Computed values

compound; symmetry; method; density [g/cm³]; mean distance to the nearest neighbour [Å]; lattice constant a [Å]; mean distance from the Hg site to its 6 nearest neighbours [Å]
Cs2HgPbCl6; Fm-3m; HSE06; 4.390; 2.935; 11.03; 2.673